First-principles data

Mg substituting for Zn in Ag4Zn (C2/m) (1 in 7) was studied in r²SCAN, where its substitution energy equals -0.42 eV. Within PET-OMat-S (machine-learned potential), Sr substituting for K (site 2 of 2) in K2PbHgCl6 (R3) (1 in 6) is found to have a substitution energy of -1.90 eV. Within HSE06, Sc substituting for La in SrLa2O4 (Fd-3m) (1 in 8) is found to have a substitution energy of -0.27 eV. The point defect Au(Ru) (site 2 of 2) in six-layer hexagonal RuBaO3 (1 in 6) was studied in HSE06 (remark: doubtful: it includes the strain energy of another functional's geometry), where its substitution energy equals 3.80 eV. The point defect Ta(Hf) in trigonal ZrHf2Ba3O9 (No. 164) (1 in 6) was studied in PET-OMat-S (machine-learned potential), where its substitution energy equals 1.70 eV. The point defect Li(Al) in rock salt AlN (1 in 27) was studied in OFR2, where its substitution energy equals 3.77 eV. Within MS-B86bl, the point defect Sb(Se) (next to 3 Zr) in trigonal ZrHf2Se2Te4 (No. 156) (1 in 8) (remark: doubtful: it includes the strain energy of another functional's geometry) is found to have a substitution energy of 2.13 eV. The point defect Ti(Zr) (5-fold site) in triclinic Zr4N3 (No. 2) (1 in 16) was studied in PET-OMAD-S (machine-learned potential), where its substitution energy equals 0.37 eV.